{"formula": "glassy Ga₂O₃", "case": "one He atom, most stable location in one simulation box, center-to-nearest-atom distance in undisturbed glass: 2.44 Å, shortest contact: He···Ga 2.46 Å", "xc": "r²SCAN on r²SCAN+rVV10 geometries", "remark": "not checked against measurements; a learned potential made the glass", "dissolution energy (referenced to the free gas, negative if favorable) [eV]": 0.30}
{"formula": "Ta₂N", "sg": "#162", "case": "Al atom occupying a N lattice site, most stable of the symmetry-inequivalent sites, chemical-potential limits from the pure elements or the onset of spontaneous vacancies, other compounds neglected", "xc": "r²SCAN", "remark": "not checked against measurements", "defect formation energy of dissolved Al, Ta-rich chemical potentials, bulk Al reference [eV]": 4.17, "defect formation energy of dissolved Al, N-rich chemical potentials, bulk Al reference [eV]": 7.26}
{"formula": "interstitial Ca atom in normal-density a-SiO₂ generated by bond switching", "case": "q = +1, EF = Eg/2 above the VBM, average of the lowest-energy sites of all cells", "xc": "HSE06 on r²SCAN geometries", "remark": "not checked against measurements; the glass is a bond-switching model", "formation energy with μ_Ca set to the energy of an isolated Ca atom [eV]": -2.63}
{"formula": "molybdenum interstitial in amorphous SiOCN with 11% hydrogen", "case": "q = +2, EF = Eg/2 above the VBM, average of the lowest-energy sites of all cells", "xc": "DD-PBE0 on r²SCAN geometries", "remark": "not checked against measurements; the glass is a bond-switching model; the glass settled further in some cells; this method may prefer other sites", "formation energy with μ_Mo set to the energy of an isolated Mo atom [eV]": -0.65}
{"formula": "interstitial metal impurity, Ru, in hydrogenated amorphous Si with 10 at.% H", "case": "for q = 0, averaged over cells with only the lowest-energy site of each counted", "xc": "PBEsol on r²SCAN geometries", "remark": "not checked against measurements; a learned potential made the glass; the glass settled further in some cells", "formation energy with μ_Ru = E(bulk Ru) [eV]": -0.80, "formation energy with μ_Ru set to the energy of an isolated Ru atom [eV]": -8.57}
{"formula": "Nb₂N", "sg": "#162", "case": "Ni atom occupying a Nb lattice site", "xc": "PBEsol on r²SCAN geometries", "remark": "not checked against measurements", "E_sol(Ni), μ_Ni = E_bulk(Ni), μ_Nb = E_bulk(Nb) [eV]": 2.40}
{"formula": "NiAl", "sg": "#221", "case": "Si atom occupying a Ni lattice site, chemical potentials bounded by the elemental phases or spontaneous vacancy formation, competing compounds not considered", "xc": "PBEsol on r²SCAN geometries", "remark": "not checked against measurements", "defect formation energy of dissolved Si, Ni-rich chemical potentials, bulk Si reference [eV]": 1.93, "defect formation energy of dissolved Si, Al-rich chemical potentials, bulk Si reference [eV]": 0.81}
{"formula": "additional silicon atom in the amorphous W₃₆Si₁₄N₅₀ matrix", "case": "largest-void insertion with ionic relaxation, mean of the per-site values", "xc": "PBEsol on r²SCAN geometries", "remark": "not checked against measurements; a learned potential made the glass", "formation energy with μ_Si = E(bulk Si) [eV]": -0.25}
{"formula": "additional tin atom in the amorphous TiN matrix", "case": "largest-void insertion with ionic relaxation, mean of the per-site values", "xc": "RPBE on r²SCAN geometries", "remark": "not checked against measurements; a learned potential made the glass; the glass settled further at some sites", "formation energy with μ_Sn = E(bulk Sn) [eV]": 1.48}
{"formula": "NbB₂", "sg": "#191", "case": "Cu atom occupying a Nb lattice site", "xc": "PBEsol on r²SCAN geometries", "remark": "not checked against measurements", "E_sol(Cu), μ_Cu = E_bulk(Cu), μ_Nb = E_bulk(Nb) [eV]": 2.89}
{"formula": "additional copper atom in the amorphous AlN matrix", "case": "q = +1, EF = Eg/2 above the VBM, average of the lowest-energy sites of all cells", "xc": "PBEsol on r²SCAN geometries", "remark": "not checked against measurements; a learned potential made the glass", "formation energy with μ_Cu = E(bulk Cu) [eV]": 0.78, "formation energy with μ_Cu set to the energy of an isolated Cu atom [eV]": -3.29}
{"formula": "single Cu impurity in OSG (SiCOH) with a CH3/Si ratio of 1", "case": "q = +1, EF = Eg/2 above the VBM, average of the lowest-energy sites of all cells", "xc": "r²SCAN", "remark": "not checked against measurements; the glass is a bond-switching model", "formation energy with μ_Cu = E(bulk Cu) [eV]": 2.37, "formation energy with μ_Cu set to the energy of an isolated Cu atom [eV]": -1.52}